First-principles data

monoclinic molybdenum ditelluride (MoTe₂) (P2₁/m), atomically thin sheet, 1L
functional: PBE+D3(BJ)
cleavage energy: 0.58 J m⁻²